atomic P on the mixed Al/Ir-terminated IrAl(110) surface by rev-vdW-DF2 → net Bader charge on the adsorbate -0.07 e, work function change on adsorption (one adsorbate per 1.02 nm²) -0.06 eV, highest harmonic wavenumber of the adsorbate 365 cm-1
adsorbed CHCC on Al/Sc-terminated Al3Sc(111) by rev-vdW-DF2 → net Bader charge on the adsorbate -2.32 e, work function change on adsorption (one adsorbate per 1.16 nm²) -0.01 eV, highest harmonic wavenumber of the adsorbate 3052 cm-1
CH2CHCH2_ads on molybdenum (321) by rev-vdW-DF2 → net Bader charge on the adsorbate -0.67 e, work function change on adsorption (one adsorbate per 1.11 nm²) -0.29 eV, highest harmonic wavenumber of the adsorbate 3054 cm-1
CF3I adsorbed on α-cristobalite SiO2(101) with 4.9 single silanols per nm², coverage 0.61 per nm², intact by r2SCAN+rVV10 → net Bader charge on the adsorbate 0.02 e, vacuum level shift on adsorption -0.07 eV
Ir(MeCp)(chd) adsorbed on Ir(111) precovered with 5.6 CO per nm², 1.61 nm² cell, chd: 1,3-cyclohexadiene by rev-vdW-DF2 (remark: includes a transfer of charge that depends on the cell, and is probably overstated) → net Bader charge on the adsorbate 0.40 e, work function change on adsorption -1.09 eV, highest harmonic wavenumber of the adsorbate 3158 cm-1
CF2 adsorbed on fluorinated monoclinic HfO2(-111), with 18.3 F per nm², coverage 0.76 per nm², intact by r2SCAN+rVV10 (remark: the surface is metastable, as it has a lower form) → net Bader charge on the adsorbate 0.08 e, vacuum level shift on adsorption -0.35 eV
CH3C on tetragonal MoSi2(112) with Si termination by rev-vdW-DF2 → net Bader charge on the adsorbate -1.59 e, work function change on adsorption (one adsorbate per 1.24 nm²) -0.19 eV, highest harmonic wavenumber of the adsorbate 2977 cm-1
imidazole adsorbed on TiN(111), with a full layer of O in the places of the next N, and H on one O in three, 1.08 intact molecules per nm² by r2SCAN+rVV10 (remark: an idealized termination) → net Bader charge on the adsorbate 0.08 e, work function change on adsorption -0.79 eV